| Formula | Symmetry | Case | Theory | Remark | Result |
|---|---|---|---|---|---|
| gallium mononitride | - | Fe-vacancy pair (FeGa–VN), total magnetic moment 5 μB for q = +3 and 4 μB for q = +2, metastable configuration at q = +3 | HSE06 + one-dimensional multiphonon theory | one charge would lose its carrier to a band; the repulsion is overstated; depends on where the coupling is taken; such values missed their lab check badly, and real capture can be far faster | hole-capture cross section of the +2 charge state at 300 K, direct multiphonon process 2e-22 cm²; hole-capture cross section of the +2 charge state at 450 K, direct multiphonon process 4e-21 cm²; direct multiphonon hole capture coefficient at 300 K for the defect in charge state +2 2.1e-15 cm³/s; local Arrhenius activation energy of the cross-section for capturing a hole at charge +2, near 300 K 0.22 eV |
| (Li, Ta)-codoped w-GaN with Li on 16.7% and Ta on 16.7% of cation sites | - | relaxed lattice parameters and positions (zero stress), one Ga32Li8Ta8N48 SQS, no configurational averaging | r2SCAN+rVV10 | not checked against measurements | ε_11^S (static, ⊥ c) 12.20; ε_zz (static, z ∥ c) at constant strain 16.77 |
| bare Ir(111) | - | reaction F* + SiMe3* → SiMe3F (ligand's removal by a reducing agent's fragment; following SiMe3F → SiMe3* + F*; the grafted Si is bonded to one Ir of the surface), 1.02 nm² cell | RPBE//r2SCAN+rVV10 | not checked against measurements | activation energy barrier (E_a) 0.66 eV |
| C | Fd-3m | vacancy of C next to interstitial H, net spin 1 μB at charge 0 and 2 μB at charge -1 | DD-r2SCAN | may be a broken-symmetry spin state | trap level E_t − E_v (−/0) 2.59 eV; trap depth E_c − E_t (−/0) 2.99 eV |
| beta-gallium sesquioxide | C2/m, monoclinic | Ti-O pair (Ti_Ga–O_i), charge -1, on the Ga site with 6 O at 1.94 to 2.07 Å, atom: Ga with 5 O at 1.89 to 1.93 Å, 1.9 Å from the defect | r2SCAN | - | ground-state partial charge on gallium from Bader analysis 1.95 e; defect-induced change in the Bader charge on gallium 0.04 e |
| yttrium-doped HfO2 in the polar Pca2_1 phase, Y on 12.5% of cation sites with compensating V_O on 3.12% of O sites | - | on a (111) polar-phase template at +2% epitaxial strain, in its own energetically favored orientation, one Hf28Y4O62 quasirandom configuration | HSE06 on r2SCAN+rVV10 geometries | not checked against measurements | calculated E_g (counting any defect levels) 5.40 eV |
| monoclinic hafnium(IV) oxide | P2_1/c, monoclinic | C-Nb pair (CO–NbHf), charge 0, spin 1/2, on the O site with 4 Hf at a mean 2.20 Å, about C1 symmetry, nucleus: O with 3 Hf at 2.04 to 2.15 Å, 2.9 Å from the atom with the most spin | HSE06 | this charge is never the stable one | ¹⁷O principal hyperfine coupling constant (smallest in magnitude) -4.17 MHz; intermediate-magnitude principal value of the ¹⁷O hyperfine tensor -4.29 MHz; ¹⁷O principal hyperfine coupling constant (largest in magnitude) -16.3 MHz; core spin-polarisation contribution to A_iso(¹⁷O) 3.12 MHz |
| CH3CCHCCH* dissociation to CH3CCHC* + CH* on Ni2Al3(10-11)-Al | - | - | rev-vdW-DF2 | not checked against measurements | energy of reaction with all species adsorbed separately -0.90 eV |